Simulation summary

With r2SCAN+SOC, we obtain for BaLaAu₄(11-20) (P6/mmm) (9.5 Å thin film) a WF of 3.37 eV.
Calculations on NpAsS(100) (P4/nmm) (5.7 Å thin film) with optB86b-vdW+SOC yield a WF of 4.09 eV.
Calculations on CoIn₂(101) (I4/mcm) (8.4 Å thin film) with LDA yield a WF of 4.56 eV.
With HSEsol, we obtain for the (100) surface of V2WCr3 (Cmmm) (4.1 Å film) a WF of 4.81 eV.
Calculations on Ti₂Ge(101) (I4/mcm) (11.7 Å thin film) with LDA yield a WF of 3.73 eV.
With r²SCAN, we obtain for IrPtNi₂Al₄(100) (I4mm) (8.1 Å thin film) a WF of 4.96 eV.
With r²SCAN, we obtain for AuAgSb(110) (F-43m) (9.1 Å thin film) a WF of 4.73 eV.
Calculations on Nb₃Pd(010) (Cmmm) (6.6 Å thin film) with HSE12s yield a WF of 4.45 eV.
With TASK, we obtain for the (11-20) surface of CoPtNi2Si5 (P3m1) (7.5 Å film) a WF of 4.64 eV.
With PBEsol, we obtain for As substituting for Te (next to 1 Ti and 2 Zr) in a sheet of Zr3TiTe8 (1 in 24) a WF of 4.91 eV.
Calculations on ScTiIr(10-10) (P-62m) (15.0 Å thin film) with PBEsol yield a WF of 3.42 eV.
Calculations on LaYPS(11-20) (R3m) (10.1 Å thin film) with r²SCAN yield a WF of 2.58 eV.
Calculations on LaPtAuAl₂(100) (P4/nmm) (4.4 Å thin film) with PBEsol yield a WF of 3.34 eV.
With PBEsol, we obtain for Ti₅GaSb₂(101) (I4/mcm) (4.6 Å thin film) a WF of 4.05 eV.
Calculations on CaPtGa₂(001) (Cmcm) (6.9 Å thin film) with r²SCAN yield a WF of 3.95 eV.
With r²SCAN, we obtain for Ti₂TaW₂Mo₄(100) (C2/m) (19.1 Å thin film) a WF of 4.20 eV.
With PBEsol, we obtain for NdCoAsO(101) (P4/nmm) (3.5 Å thin film) a WF of 3.97 eV.
With r²SCAN, we obtain for NaCl-type cerium monoxide(001) (12.3 Å thin film) a WF of 2.36 eV.
Calculations on FeCo₇(11-20) (P-6m2) (3.7 Å thin film) with PBEsol yield a WF of 4.46 eV.
With PBEsol, we obtain for Au₂CuSn₃(100) (C2/m) (6.5 Å thin film) (remark: doubtful) a WF of 4.53 eV.
With r2SCAN+SOC, we obtain for Ti₂Ag(101) (I4/mmm) (14.1 Å thin film) a WF of 3.36 eV.
With PBEsol, we obtain for TaPt(110) (Cmcm) (10.8 Å thin film) a WF of 4.28 eV.
Calculations on TiPtAu(001) (P4/nmm) (8.5 Å thin film) with r²SCAN yield a WF of 5.05 eV.
With r2SCAN+D3(BJ)-ATM, we obtain for Li₂CaGe(110) (Fm-3m) (6.9 Å thin film) a WF of 3.39 eV.
With HSE06, we obtain for Ti₂AlO₅(001) (Cmcm) (14.5 Å thin film) a WF of 3.28 eV.
Calculations on SrIn₅(10-10) (P6/mmm) (9.0 Å thin film) with r2SCAN+rVV10 yield a WF of 3.93 eV.
Calculations on a (100)-oriented film of PdAu₄In (film thickness ~9 Å, plane indexed on the ordered lattice, Ni replacing the outermost Au atoms) with PBEsol yield a WF of 4.63 eV.
Calculations on the (110) surface of ZrCu2In (Fm-3m) (9.0 Å film) with r²SCAN yield a WF of 4.53 eV.
With r²SCAN, we obtain for CoNi₄(001) (I4/m) (6.9 Å thin film) a WF of 4.78 eV.
With PBEsol, we obtain for AuInSn(110) (F-43m) (4.7 Å thin film) a WF of 4.33 eV.
Calculations on CaIrIn₄(001) (Pmma) (7.4 Å thin film) with HSE06 yield a WF of 3.52 eV.
Calculations on the (100) surface of AuCu2Zn (I4/mmm) (3.8 Å film) with rMS-RPBEl (remark: doubtful) yield a WF of 4.52 eV.